Calculated properties

- CdI2-type SnSe2, electrons: r²SCAN + SOC (remark: The undoped crystal's own electrons and holes change the coefficient by 10 μV/K or more up to 10¹⁹ per cm³ at 900 K, and the second set's often at heavier doping and lower temperature too. Those values hang on the gap, and on giving electrons and holes the same relaxation time. r2SCAN usually makes a gap too narrow. HSE06 gives these bands a gap of 1.21 eV) peak thermoelectric power factor per relaxation time at room temperature 17 ×10¹⁰ W/(m K² s), peak thermoelectric power factor per relaxation time at 600 K 42 ×10¹⁰ W/(m K² s), peak thermoelectric power factor per relaxation time at 900 K 68 ×10¹⁰ W/(m K² s)